DFT results

[PBEsol] InZrPd2 [P4/mmm]: resistivity times mean free path, ρλ (in the basal plane) = 13.68 10⁻¹⁶ Ω m², resistivity times mean free path, ρλ (along c) = 19.64 10⁻¹⁶ Ω m²
[r2SCAN] Ca2AgY [#99]: resistivity times mean free path, ρλ (in the basal plane) = 21.28 10⁻¹⁶ Ω m²
[r2SCAN] NbCu2Pt [P4/mmm], on the lattice of NbRu2Pt: resistivity times mean free path, ρλ (in the basal plane) = 6.255 10⁻¹⁶ Ω m², resistivity times mean free path, ρλ (along c) = 9.258 10⁻¹⁶ Ω m²
[PBEsol] MoTaNb2C2 [P3m1]: resistivity times mean free path, ρλ (in the basal plane) = 16.01 10⁻¹⁶ Ω m², resistivity times mean free path, ρλ (along c) = 14.99 10⁻¹⁶ Ω m², Poisson's ratio (Hill average) = 0.287, longitudinal speed of sound in a polycrystal = 6.480 km/s, transverse speed of sound in a polycrystal = 3.541 km/s, elastic Debye temperature = 495.4 K
[PBEsol] PtAu2 [P-3m1]: resistivity times mean free path, ρλ (in the basal plane) = 8.195 10⁻¹⁶ Ω m², resistivity times mean free path, ρλ (along c) = 11.10 10⁻¹⁶ Ω m²
[r2SCAN] Pt2Si [I4/mmm], +1% uniaxial strain along [001]: resistivity times mean free path, ρλ (in the basal plane) = 16.83 10⁻¹⁶ Ω m², resistivity times mean free path, ρλ (along c) = 6.387 10⁻¹⁶ Ω m², energy relative to the unstrained cell = 0.949 meV/atom, uniaxial stress, positive in tension = 1.900 GPa
[PBEsol] Ca2ZnAuN [P4/mmm]: resistivity times mean free path, ρλ (in the basal plane) = 13.42 10⁻¹⁶ Ω m², resistivity times mean free path, ρλ (along c) = 9.804 10⁻¹⁶ Ω m², Poisson's ratio (Hill average) = 0.270, longitudinal speed of sound in a polycrystal = 4.398 km/s, transverse speed of sound in a polycrystal = 2.470 km/s, elastic Debye temperature = 309.8 K
[r2SCAN] InSn2 [#139]: resistivity times mean free path, ρλ (in the basal plane) = 7.294 10⁻¹⁶ Ω m², resistivity times mean free path, ρλ (along c) = 10.16 10⁻¹⁶ Ω m²
[OFR2] body-centered cubic molybdenum, +1.6% biaxial strain in the (111) plane, other dimensions held: resistivity times mean free path, ρλ (in the basal plane) = 6.282 10⁻¹⁶ Ω m², resistivity times mean free path, ρλ (along c) = 6.348 10⁻¹⁶ Ω m², energy relative to the unstrained cell = 14.27 meV/atom, mean in-plane stress, positive in tension = 9.297 GPa
[PBEsol] Sr4CuAu [#123]: resistivity times mean free path, ρλ (in the basal plane) = 19.79 10⁻¹⁶ Ω m², Poisson's ratio (Hill average) = 0.398
[r2SCAN] Ti2N [R-3m], on the lattice of Mo2N: resistivity times mean free path, ρλ (in the basal plane) = 8.996 10⁻¹⁶ Ω m², resistivity times mean free path, ρλ (along c) = 6.986 10⁻¹⁶ Ω m²
[PBEsol] Hf2Ir [#123]: resistivity times mean free path, ρλ (in the basal plane) = 9.659 10⁻¹⁶ Ω m², resistivity times mean free path, ρλ (along c) = 18.86 10⁻¹⁶ Ω m², Poisson's ratio (Hill average) = 0.326, longitudinal speed of sound in a polycrystal = 3.909 km/s, transverse speed of sound in a polycrystal = 1.987 km/s, elastic Debye temperature = 251.0 K